Calculated properties

[r²SCAN] monoclinic Pt3Si (20-1): specific surface energy = 1.60 J/m²